DFT results

Crystal	Symmetry	Functional	Mean bond length between the Hg site and its 4 nearest neighbours [Å]
BeHg2Te2Se	Cm	GGA-PBEsol	2.727